First-principles data

We ran HSE06 on Ba2SrO3 (Cmcm) (at 1.5 GPa) and found that its atomic volume is 18.9 Å³ per atom.

We ran HSE06 on B₃PAsSb (P3m1) (under 8 GPa) and found that its atomic volume is 13.6 Å³ per atom.